Calculated properties

PBEsol on r2SCAN+rVV10 geometries gives a slab model of the tetragonal ZrO₂ (101) surface (P42/nmc, free-standing, 6 cation layers) (indexing cell: 3.6 × 3.6 × 5.2 Å, surfaces: bare, defects per 45 Å² cell: 1 Mg_Zr and 1 V_O, dopant position: outermost cation layer) (remark: the same calculation in r2SCAN+rVV10 missed its lab check; the doped film is only metastable with the dopants in the middle; includes a rearrangement of a face with the dopants in the middle) a segregation energy from the film's middle (negative if favorable) of -0.969 eV per Mg.